Computed values

diamond cubic elemental silicon, Cr_Si, charge -1, spin 3/2, about C3v symmetry, nucleus: Si with 3 Si at 2.32 to 2.36 Å and 1 Cr at 2.43 Å, 2.43 Å from the atom with the most spin, mean of 3 alike
functional: HSE06
net spin within the atom's Voronoi cell: -0.137 electrons
integrated s spin density inside the atomic PAW sphere: -0.024 electrons
site-projected net spin of p character (PAW sphere): -0.076 electrons
d contribution to the site's PAW-sphere spin magnetisation: 0.010 electrons

4H-carborundum [P6₃mc, hexagonal], Feᵢ, 4H polytype, charge -1, spin 1/2, about C1 symmetry, nucleus: Fe with 4 C at 1.98 to 2.02 Å and 6 Si at 2.19 to 2.27 Å, part of the defect and with the most spin
functional: r2SCAN on HSE06 geometries
net spin within the atom's Voronoi cell: 0.849 electrons